r²SCAN predicts that orthorhombic LiSbO3 (space group Pnna) has a density of 5.40 g/cm³, an energy above competing phases of -51 meV/atom and a cohesive energy of 4.35 eV/atom.
VASP (PBEsol with hybrid band edges) gives Ge, doped with 10^20.2 cm⁻³ Al, grown at 600 °C a log10 of the holes per cm³ of 20.20 and an acceptor level of 0.00694 eV.
r²SCAN predicts that takedaite (Ca3(BO3)2) has a net magnetic moment of 0.00 μB per atom.
r²SCAN gives tetragonal BaIr2As2 (space group I4/mmm) a formation energy of -0.75 eV per atom.